Calculated properties

At the r2SCAN+SOC level, a (110)-oriented GaPdCaSr surface (space group Amm2) (10.7 Å thin film) shows a work function Φ of 3.04 eV.
According to PBEsol, the (100) surface of W3Mo (space group P4/nmm) (4.7 Å film) has a work function Φ of 4.09 eV.
At the SOGGA level, an ultrathin sheet of SnHfS2Te2 (space group P2/m) (number of layers: 1) (remark: doubtful) shows a work function Φ of 5.34 eV.
At the r2SCAN+SOC level, a (10-10)-oriented CuZr6As2 surface (space group P-62m) (6.4 Å thin film) shows a work function Φ of 3.67 eV.
At the BEEF-vdW level, a (010)-oriented PdTa5 surface (space group Cmmm) (13.5 Å thin film) shows a work function Φ of 4.86 eV.
According to r2SCAN, a (101)-oriented Al4Co5Ti surface (space group P4/mmm) (8.4 Å thin film) (remark: doubtful) has a work function Φ of 4.10 eV.
At the HSE06 level, a (100) film of BaPdGe3 (about 9 Å thick, with Rh for the outermost Pd) shows a work function Φ of 3.70 eV.
At the r2SCAN level, a (11-20)-oriented Hf2C surface (space group R-3m) (8.2 Å thin film) shows a work function Φ of 3.28 eV.
At the r2SCAN level, a (101)-oriented Co5GeSi4 surface (space group P4/m) (9.7 Å thin film) shows a work function Φ of 4.74 eV.
At the EV93 level, the (100) surface of InGaSSe (space group P2/m) (18.9 Å film) shows a work function Φ of 4.22 eV.
At the PBEsol level, a (110)-oriented AlCo2Si surface (space group P4/mmm) (11.4 Å thin film) shows a work function Φ of 4.96 eV.
At the HSE06 level, the (001) surface of Cu8Sn (space group I4/mmm) (3.7 Å film) (remark: doubtful) shows a work function Φ of 4.33 eV.
At the r2SCAN level, a (10-10)-oriented NiPtFe2 surface (space group R-3m) (4.5 Å thin film) shows a work function Φ of 4.84 eV.
At the HSEsol level, a (110)-oriented InPdTiZr surface (space group P4mm) (6.4 Å thin film) shows a work function Φ of 4.17 eV.
According to r2SCAN+SOC, a (100)-oriented Ga2Ca2Sr surface (space group I4/mmm) (12.1 Å thin film) has a work function Φ of 2.79 eV.
According to r2SCAN, the (110) surface of ScHfRhCo (space group F-43m) (11.2 Å film) has a work function Φ of 4.08 eV.
According to HSE06, a (001)-oriented Ni2CoMo surface (space group Cmcm) (6.2 Å thin film) has a work function Φ of 5.03 eV.
According to vdW-DF-cx, a (010)-oriented Sc6Te2Se surface (space group C2/m) (5.7 Å thin film) has a work function Φ of 2.81 eV.
According to PBEsol, a (10-11)-cut slab of Sn4Cu2Ag (approximately 7 Å thick, indexed in the unit cell of the ordered structure) has a work function Φ of 4.21 eV.
According to PBEsol, a (10-10)-oriented americium trichloride surface (space group P6_3/m) (12.7 Å thin film) (remark: doubtful) has a work function Φ of 6.51 eV.
At the r2SCAN level, a (100)-oriented Ni4Pt2Co3 surface (space group C2/m) (11.4 Å thin film) shows a work function Φ of 4.64 eV.
At the HSE06 level, a (001)-oriented PtCaGe surface (space group P2_1/c) (10.5 Å thin film) shows a work function Φ of 3.67 eV.
At the PBEsol level, a (100)-oriented PdRh2La2 surface (space group P4/mbm) (7.4 Å thin film) shows a work function Φ of 2.86 eV.
At the LDA level, a (110)-oriented Ga4Co2Zr3 surface (space group C2/m) (14.9 Å thin film) shows a work function Φ of 4.23 eV.